With ωB97X-D3(BJ), we obtain for the gas-phase reaction of CpMo(CO)2(allyl) with AlH(CH$_{3}$)$_{2}$ to give CpMo(CO)2H and Al(CH$_{2}$CHCH$_{2}$)(CH$_{3}$)$_{2}$ a ΔS$_{rxn}$ at 298 K and 1 bar of 27.0 J/(mol K) and a ΔZPE_rxn of -2.1 kJ mol⁻¹.
Calculations on the gas-phase protolysis GeCl2(OCH3)2 + CH3OH → GeCl(OCH3)3 + HCl with ωB97X-D3(BJ) yield a ΔS$_{rxn}$ at 298 K and 1 bar of -16.4 J/(mol K) and a ΔZPE_rxn of -9.8 kJ mol⁻¹.
With ωB97X-D3(BJ), we obtain for the gas-phase protolysis Ta((CH3)3CN)(N(CH3)2)3 + (CH3)2NNH2 → Ta(CH3N(CH3)NH)((CH3)3CN)(N(CH3)2)2 + HN(CH3)2 a ΔS$_{rxn}$ at 298 K and 1 bar of -19.6 J/(mol K) and a ΔZPE_rxn of 2.2 kJ mol⁻¹.
Calculations on gas-phase HBr activation by Pt(CH$_{3}$)$_{2}$(CO) through oxidative addition to yield PtH(CH$_{3}$)$_{2}$Br(CO) with ωB97X-D3(BJ) (remark: a species has a lower, rearranged form) yield a ΔS$_{rxn}$ at 298 K and 1 bar of -143.9 J/(mol K) and a ΔZPE_rxn of 12.6 kJ mol⁻¹.
With ωB97X-D3(BJ), we obtain for Ni(tmeda)Cl$_{2}$ + NH$_{2}$ → Ni(CH$_{3}$N(CH$_{2}$)CH$_{2}$CH$_{2}$N(CH$_{3}$)CH$_{3}$)Cl$_{2}$ + NH$_{3}$ in the gas phase (tmeda: tetramethylethylenediamine) (remark: spin-contaminated) a ΔS$_{rxn}$ at 298 K and 1 bar of -1.8 J/(mol K) and a ΔZPE_rxn of 7.0 kJ mol⁻¹.
With ωB97X-D3(BJ), we obtain for the reaction RuCl4(g) + SiHCl3(g) → Ru(SiCl3)Cl3(g) + HCl(g) (remark: a ground state's spin is unsure) a ΔS$_{rxn}$ at 298 K and 1 bar of -24.0 J/(mol K) and a ΔZPE_rxn of -4.7 kJ mol⁻¹.
With ωB97X-D3(BJ), we obtain for the reaction SiH(CH$_{3}$)$_{2}$(N(CH$_{3}$)$_{2}$)(g) + H$_{2}$(g) → SiH$_{2}$(CH$_{3}$)(N(CH$_{3}$)$_{2}$)(g) + CH$_{4}$(g) a ΔS$_{rxn}$ at 298 K and 1 bar of 15.5 J/(mol K) and a ΔZPE_rxn of 15.7 kJ mol⁻¹.